When As-doped 4H-SiC (P6₃mc, 1.3×10²¹ cm⁻³, 2.78% of Si sites substituted) (periodic array of neutral dopants, site beside 4 C (quasi-cubic), at the undoped r2SCAN lattice, site symmetry 3m, no spin-orbit coupling) is calculated with TASK on r²SCAN geometries (remark: the same calculation in HSE06 missed its lab check; another form is close in energy, and other methods may prefer it), the optical effective mass along c (undoped host with as many electrons in rigid bands) is 0.631 m_e and the optical effective mass perpendicular to c (undoped host with as many electrons in rigid bands) is 0.369 m_e.

When InGaZnO4:Zr (R3m, 25% substitution on the Ga site, [Zr] = 3.1×10²¹ cm⁻³) (crystal with Ga and Zn in separate layers, periodic array of neutral dopants, at the undoped r2SCAN lattice, no spin-orbit coupling) is calculated with r²SCAN (remark: the same calculation in HSE06 missed its lab check), the optical effective mass along c (undoped host with as many electrons in rigid bands) is 1.01 m_e and the optical effective mass perpendicular to c (undoped host with as many electrons in rigid bands) is 0.561 m_e.